Calculated properties

Crystal, System, Method, Remark, Core-level C 1s binding-energy shift (relative to C bonded to 3 H and S in gaseous MeSO3H) [eV], Initial-state part of the C 1s shift (relative to C bonded to 3 H and S in gaseous MeSO3H) [eV], Final-state (screening) part of the C 1s shift (relative to C bonded to 3 H and S in gaseous MeSO3H) [eV]
"dried amorphous SiO2, with strained, exposed Si and 1.4 free OH per nm²", "C atom (bonded to 3 H and S) of intact adsorbed MeSO3H, coverage 0.69 per nm²", r2SCAN ΔSCF on r2SCAN+rVV10 geometries, "not checked against measurements; one small patch, and a learned potential made the glass; the surface is metastable, as it has a lower form; at best metastable, as a reacted form is lower", 0.09, 0.98, -0.89